HSEsol predicts that Nd2S2Te in P-3m1 has a largest spin moment on one atom of 2.855 μB.